DFT results

Calculations on CrNbS5 (P21/m) (at 600 K) with r2SCAN+rVV10 (remark: metallic, and in good metals electrons carry most of the heat; the lattice part leaves out scattering by electrons, so may be too high) yield a lattice thermal conductivity (kL) of 3.7 W m-1 K-1, a lattice thermal conductivity without isotope scattering of 3.7 W m-1 K-1, a lattice thermal conductivity at a crystallite size of 100 nm of 2.9 W m-1 K-1, a thermal diffusivity of the lattice of 1.7 mm²/s, a volumetric specific heat at constant volume of 2.13 MJ/(m³ K) and a heat-capacity-weighted relative anharmonic linewidth (% of phonon frequency) of 1.8.
With DFT (r2SCAN), we obtain for BaBiO(BO3) (Pnma) (at 600 K) a lattice thermal conductivity (kL) of 1.3 W m-1 K-1, a lattice thermal conductivity without isotope scattering of 1.4 W m-1 K-1, a lattice thermal conductivity at a crystallite size of 100 nm of 1.2 W m-1 K-1, a thermal diffusivity of the lattice of 0.56 mm²/s, a volumetric specific heat at constant volume of 2.39 MJ/(m³ K) and a heat-capacity-weighted relative anharmonic linewidth (% of phonon frequency) of 6.5.
Calculations on NbAg3Te2Se2 (Cmm2, #35) (for T = 300 K) with r2SCAN+rVV10 yield a κL,a of 1.9 W m-1 K-1, a κL,b of 2.0 W m-1 K-1 and a κL along c of 2.0 W m-1 K-1.
Calculations on FeEuTeO6 (P-31c, #163) (for T = 600 K) with r2SCAN+U yield a κL,a of 3.1 W m-1 K-1, a κL,b of 3.1 W m-1 K-1 and a κL along c of 2.9 W m-1 K-1.
With r2SCAN+U, we obtain for melilite-type FeBa2Ge2O7 (for T = 300 K) a lattice thermal conductivity (kL) of 1.4 W m-1 K-1, a lattice thermal conductivity without isotope scattering of 1.4 W m-1 K-1, a lattice thermal conductivity at a crystallite size of 100 nm of 1.1 W m-1 K-1, a thermal diffusivity of the lattice of 0.70 mm²/s, a volumetric specific heat at constant volume of 1.97 MJ/(m³ K) and a heat-capacity-weighted relative anharmonic linewidth (% of phonon frequency) of 4.6.
Calculations on ordered BaI1.5Br0.5 (C2/m, #12) (for T = 300 K) with r2SCAN+rVV10 yield a lattice thermal conductivity (kL) of 0.73 W m-1 K-1, a lattice thermal conductivity without isotope scattering of 0.73 W m-1 K-1, a lattice thermal conductivity at a crystallite size of 100 nm of 0.55 W m-1 K-1, a thermal diffusivity of the lattice of 0.84 mm²/s, a volumetric specific heat at constant volume of 0.87 MJ/(m³ K) and a heat-capacity-weighted relative anharmonic linewidth (% of phonon frequency) of 3.3.
Calculations on NiSr2SbO6 (I4/m, #87) (for T = 300 K) with r2SCAN+U yield a κL,a of 3.8 W m-1 K-1, a κL,b of 3.8 W m-1 K-1 and a κL along c of 3.2 W m-1 K-1.
Calculations on NbSmNaKO5 (P4/nmm, #129) (for T = 300 K) with DFT (r2SCAN) yield a κL,a of 3.3 W m-1 K-1, a κL,b of 3.3 W m-1 K-1 and a κL along c of 2.1 W m-1 K-1.
With r2SCAN+rVV10, we obtain for Mg2Cs3Cl7 (I4/mmm, #139) (for T = 300 K) a κL,a of 1.5 W m-1 K-1, a κL,b of 1.5 W m-1 K-1 and a κL along c of 0.58 W m-1 K-1.
Calculations on Bi2SrO6 (P-31m, #162) (for T = 300 K) with DFT (r2SCAN) yield a κL,a of 7.2 W m-1 K-1, a κL,b of 7.2 W m-1 K-1 and a κL along c of 3.6 W m-1 K-1.
With r2SCAN+U, we obtain for Ba2Co2ClF7 (P21/m) (at 300 K) a κL,a of 0.92 W m-1 K-1, a κL,b of 1.6 W m-1 K-1 and a κL along c of 1.0 W m-1 K-1.
Calculations on grossite CA2 (for T = 600 K) with DFT (r2SCAN) yield a κL,a of 4.6 W m-1 K-1, a κL,b of 4.3 W m-1 K-1 and a κL along c of 6.3 W m-1 K-1.
With r2SCAN+rVV10, we obtain for InTeBr (P21/c, #14) (for T = 300 K) a κL,a of 0.46 W m-1 K-1, a κL,b of 0.85 W m-1 K-1 and a κL along c of 0.87 W m-1 K-1.
Calculations on MgAg5SbO6 (P-31c, #163) (for T = 600 K) with DFT (r2SCAN) yield a lattice thermal conductivity (kL) of 1.3 W m-1 K-1, a lattice thermal conductivity without isotope scattering of 1.3 W m-1 K-1, a lattice thermal conductivity at a crystallite size of 100 nm of 1.2 W m-1 K-1, a thermal diffusivity of the lattice of 0.44 mm²/s, a volumetric specific heat at constant volume of 2.95 MJ/(m³ K) and a heat-capacity-weighted relative anharmonic linewidth (% of phonon frequency) of 7.5.
Calculations on beryllium telluride (BeTe) (R-3m, #166) (for T = 600 K) with r2SCAN+rVV10 yield a lattice thermal conductivity (kL) of 8.8 W m-1 K-1, a lattice thermal conductivity without isotope scattering of 9.0 W m-1 K-1, a lattice thermal conductivity at a crystallite size of 100 nm of 5.8 W m-1 K-1, a thermal diffusivity of the lattice of 5.2 mm²/s, a volumetric specific heat at constant volume of 1.68 MJ/(m³ K) and a heat-capacity-weighted relative anharmonic linewidth (% of phonon frequency) of 3.1.
Calculations on BaSr3Bi2O (I4mm) (at 300 K) with r2SCAN+rVV10 yield a lattice thermal conductivity (kL) of 2.6 W m-1 K-1, a lattice thermal conductivity without isotope scattering of 2.6 W m-1 K-1, a lattice thermal conductivity at a crystallite size of 100 nm of 1.8 W m-1 K-1, a thermal diffusivity of the lattice of 2.1 mm²/s, a volumetric specific heat at constant volume of 1.22 MJ/(m³ K) and a heat-capacity-weighted relative anharmonic linewidth (% of phonon frequency) of 2.5.
Calculations on Li4P2O7 (P-1) (at 600 K) with DFT (r2SCAN) yield a lattice thermal conductivity (kL) of 2.9 W m-1 K-1, a lattice thermal conductivity without isotope scattering of 2.9 W m-1 K-1, a lattice thermal conductivity at a crystallite size of 100 nm of 2.4 W m-1 K-1, a thermal diffusivity of the lattice of 0.89 mm²/s, a volumetric specific heat at constant volume of 3.28 MJ/(m³ K) and a heat-capacity-weighted relative anharmonic linewidth (% of phonon frequency) of 6.4.
Calculations on Sr2GeSe2S2 (Ama2, #40) (for T = 600 K) with r2SCAN+rVV10 yield a κL,a of 0.65 W m-1 K-1, a κL,b of 0.60 W m-1 K-1 and a κL along c of 0.65 W m-1 K-1.
Calculations on MgHgCd2Se4 (I-42m) (at 300 K) with r2SCAN+rVV10 yield a κL,a of 1.4 W m-1 K-1, a κL,b of 1.4 W m-1 K-1 and a κL along c of 1.3 W m-1 K-1.
Calculations on lithium monophosphide (LiP) (P21/c, #14) (for T = 300 K) with DFT (r2SCAN) yield a κL,a of 1.8 W m-1 K-1, a κL,b of 3.0 W m-1 K-1 and a κL along c of 1.5 W m-1 K-1.
With r2SCAN+rVV10, we obtain for Ga4InCuTe8 (P-42m, #111) (for T = 300 K) a κL,a of 4.9 W m-1 K-1, a κL,b of 4.9 W m-1 K-1 and a κL along c of 3.3 W m-1 K-1.
Calculations on Mg3LaSb3 (R-3, #148) (for T = 300 K) with r2SCAN+rVV10 yield a lattice thermal conductivity (kL) of 3.5 W m-1 K-1, a lattice thermal conductivity without isotope scattering of 3.5 W m-1 K-1, a lattice thermal conductivity at a crystallite size of 100 nm of 1.9 W m-1 K-1, a thermal diffusivity of the lattice of 2.7 mm²/s, a volumetric specific heat at constant volume of 1.28 MJ/(m³ K) and a heat-capacity-weighted relative anharmonic linewidth (% of phonon frequency) of 1.1.
With DFT (r2SCAN), we obtain for Cu2BaO4 (I41/a, #88) (for T = 300 K) a lattice thermal conductivity (kL) of 7.6 W m-1 K-1, a lattice thermal conductivity without isotope scattering of 7.7 W m-1 K-1, a lattice thermal conductivity at a crystallite size of 100 nm of 4.9 W m-1 K-1, a thermal diffusivity of the lattice of 3.1 mm²/s, a volumetric specific heat at constant volume of 2.44 MJ/(m³ K) and a heat-capacity-weighted relative anharmonic linewidth (% of phonon frequency) of 1.7.
Calculations on PdFe2MgO6 (R3, #146) (for T = 300 K) with r2SCAN+U yield a κL,a of 13 W m-1 K-1, a κL,b of 13 W m-1 K-1 and a κL along c of 15 W m-1 K-1.
Calculations on IrRuMgO6 (P-31c, #163) (for T = 300 K) with DFT (r2SCAN) (remark: metallic, and in good metals electrons carry most of the heat; the lattice part leaves out scattering by electrons, so may be too high) yield a κL,a of 20 W m-1 K-1, a κL,b of 20 W m-1 K-1 and a κL along c of 20 W m-1 K-1.
With r2SCAN+U, we obtain for PtCoF6 (R-3, #148) (for T = 300 K) a lattice thermal conductivity (kL) of 9.3 W m-1 K-1, a lattice thermal conductivity without isotope scattering of 9.3 W m-1 K-1, a lattice thermal conductivity at a crystallite size of 100 nm of 6.4 W m-1 K-1, a thermal diffusivity of the lattice of 3.4 mm²/s, a volumetric specific heat at constant volume of 2.75 MJ/(m³ K) and a heat-capacity-weighted relative anharmonic linewidth (% of phonon frequency) of 2.4.
With DFT (r2SCAN), we obtain for CrAlSe3 (Pnma, #62) (for T = 600 K) a κL,a of 3.1 W m-1 K-1, a κL,b of 11 W m-1 K-1 and a κL along c of 3.2 W m-1 K-1.
With r2SCAN+U, we obtain for MgCrVP2O8F2 (P-1, #2) (for T = 300 K) a κL,a of 7.4 W m-1 K-1, a κL,b of 11 W m-1 K-1 and a κL along c of 6.6 W m-1 K-1.
With r2SCAN+rVV10, we obtain for zinc indium selenide (ZnIn2Se4) (P-42m, #111) (for T = 600 K) a lattice thermal conductivity (kL) of 2.8 W m-1 K-1, a lattice thermal conductivity without isotope scattering of 2.8 W m-1 K-1, a lattice thermal conductivity at a crystallite size of 100 nm of 1.9 W m-1 K-1, a thermal diffusivity of the lattice of 1.8 mm²/s, a volumetric specific heat at constant volume of 1.53 MJ/(m³ K) and a heat-capacity-weighted relative anharmonic linewidth (% of phonon frequency) of 2.4.
With DFT (r2SCAN), we obtain for Ba3Sc2O5Se (P4/mmm) (at 600 K) a lattice thermal conductivity (kL) of 1.9 W m-1 K-1, a lattice thermal conductivity without isotope scattering of 1.9 W m-1 K-1, a lattice thermal conductivity at a crystallite size of 100 nm of 1.7 W m-1 K-1, a thermal diffusivity of the lattice of 0.88 mm²/s, a volumetric specific heat at constant volume of 2.18 MJ/(m³ K) and a heat-capacity-weighted relative anharmonic linewidth (% of phonon frequency) of 5.4.
Calculations on AgYSrTe3 (Pnma, #62) (for T = 300 K) with r2SCAN+rVV10 yield a lattice thermal conductivity (kL) of 1.1 W m-1 K-1, a lattice thermal conductivity without isotope scattering of 1.1 W m-1 K-1, a lattice thermal conductivity at a crystallite size of 100 nm of 0.85 W m-1 K-1, a thermal diffusivity of the lattice of 0.85 mm²/s, a volumetric specific heat at constant volume of 1.30 MJ/(m³ K) and a heat-capacity-weighted relative anharmonic linewidth (% of phonon frequency) of 3.6.
With DFT (r2SCAN), we obtain for WMg2AgO6 (P1, #1) (for T = 300 K) a κL,a of 4.2 W m-1 K-1, a κL,b of 3.5 W m-1 K-1 and a κL along c of 4.3 W m-1 K-1.